DFT results

| compound | space group | case | method | heat of formation [eV/atom] | measured |
|---|---|---|---|---|---|
| lutetium oxybromide (LuOBr) | Pmmn, #59 | - | r2SCAN | -3.1 | - |
| MgAs2O6 | P-31m, #162 | - | PBE | -1.6 | - |
| V2CP MAX phase | P63/mmc, #194 | - | r2SCAN | -0.8 | - |
| NaRuO2 | C2/m, #12 | NSP calculation | r2SCAN | -1.3 | - |
| Pt4Sb3TeCl | Pm, #6 | - | r2SCAN | -0.4 | - |
| LuNi3Si2 | P6/mmm, #191 | - | PBE | -0.7 | - |
| AuIn2 | P21/c | - | PBE | -0.2 | AuIn2 (Fm-3m): formation enthalpy = -18 kcal/mol (298.15 K) |
| LiCuFe2Te4 | I-42m | - | r²SCAN+rVV10 | -0.2 | - |
| thortveitite (Sc2Si2O7) | C2/m | - | HSE06 | -3.3 | - |
| La2OCl4 | P21/m, #11 | - | r²SCAN+rVV10 | -3.1 | - |
| LaMoBO6 | P21, #4 | - | r²SCAN+rVV10 | -2.8 | - |
| LaAgCdAs2 | P3m1, #156 | - | r²SCAN+rVV10 | -0.8 | - |
| Na2TiO3 | Cc | - | HSE06 | -2.5 | Na2TiO3 (phase not stated): formation enthalpy = -1591.2 kJ/mol (298 K) |
| delafossite copper indium oxide | R-3m, #166 | - | r2SCAN | -1.3 | - |
| LaMgBi | I4/mmm, #139 | - | r²SCAN+rVV10 | -0.8 | - |
| Lu10Mn13C18 | I-43m | - | r2SCAN | -0.4 | - |